* amorphous In-Zn oxide (In:Zn = 1:3), O atom (bonded to 1 In and 3 Zn; 2.36 Å from the defect) at interstitial H (charge -1; as H on metal; nearest metals Zn at 1.6 Å, Zn at 1.9 Å, In at 2.2 Å, Zn at 3.0 Å and Zn at 3.1 Å): LAK on r2SCAN geometries (remark: such values missed their lab check; a learned potential made the glass; usually not the lowest form at this charge) quadrupole coupling C_Q of ¹⁷O 2.58 MHz
* amorphous Ga2O3, O atom (bonded to 3 Ga; 2.76 Å from the defect) at an O vacancy holding one H (charge -1; as H on metal; the missing O was bonded to 3 Ga; nearest metals Ga at 1.7 Å, Ga at 1.9 Å, Ga at 2.1 Å, Ga at 3.1 Å and Ga at 3.3 Å): LAK on r2SCAN geometries (remark: such values missed their lab check; a learned potential made the glass; metals trap two of the electrons; includes a lasting rearrangement of the glass) quadrupole coupling C_Q of ¹⁷O 4.06 MHz
* (Sc, Mo) co-doped monoclinic HfO2 (P21/c) with 12.5% Sc and 6.25% Mo on the cation sites, stress-free, Hf26Sc4Mo2O64 SQS supercell, one configuration: r2SCAN+rVV10 mean Bader charge of Sc 2.12 e, mean Bader charge of Hf 2.72 e, mean Bader charge of Mo 2.85 e, mean Bader charge of O -1.33 e
* hexafluorobutadiene adsorbed on bare hexagonal La2O3(0001), coverage 0.83 × 10¹⁴ cm⁻², molecular state: ωB97M-V//r2SCAN+rVV10 (remark: not checked against measurements; at best metastable, as a reacted form is lower in r2SCAN+rVV10) adsorption energy (negative if bound) -1.99 eV